{"compound": "Sr3WO6", "space_group": "Pnma, orthorhombic", "method": "r2SCAN+U", "frequency shift per unit pressure of the highest Gamma-point phonon [cm⁻¹ per GPa]": 5.96, "Grüneisen constant of the highest-wavenumber vibration at the Brillouin zone centre": 0.75, "pressure derivative of the highest Raman-active phonon frequency [cm⁻¹ per GPa]": 5.96, "γ_min for Γ-point modes with ω > 50 cm⁻¹": -0.74, "bulk modulus B under hydrostatic conditions [GPa]": 101, "highest Γ-point phonon frequency without LO–TO splitting [cm^-1]": 804}
{"compound": "YBO3", "space_group": "R-3c, rhombohedral", "method": "r²SCAN", "frequency shift per unit pressure of the highest Gamma-point phonon [cm⁻¹ per GPa]": 5.29, "Grüneisen constant of the highest-wavenumber vibration at the Brillouin zone centre": 0.61, "pressure coefficient of the highest-frequency Raman-active mode [cm⁻¹ per GPa]": 5.29, "γ_min for Γ-point modes with ω > 50 cm⁻¹": -4.58, "bulk modulus B under hydrostatic conditions [GPa]": 143, "highest Γ-point phonon frequency without LO–TO splitting [cm^-1]": 1242}